r2SCAN, on the structure from HSEsol predicts that Cu1 Na1 Se1 Sn2 Te2 in P6₃mc has a high-frequency dielectric constant calculated with r2SCAN of 15.02.
r2SCAN, on the structure from r2SCAN gives brookite TiO2 in Pbca a high-frequency dielectric constant calculated with r2SCAN of 6.37. When TiO2 (rutile, P42/mnm) is measured, the electronic permittivity is 7 (single crystal, direction not clearly stated).
r2SCAN, on the structure from r2SCAN predicts that Br3 Ca1 Cl2 Li1 in Pnma has a high-frequency dielectric constant calculated with r2SCAN of 4.47.
r2SCAN, on the structure from HSEsol gives Cs1 S4 Sn1 Y1 in P1̄ a high-frequency dielectric constant calculated with r2SCAN of 4.54.
r2SCAN, on the structure from HSE06 predicts that PbBiO₂I (lead bismuth oxyiodide) in Cmcm has a high-frequency dielectric constant calculated with r2SCAN of 6.15.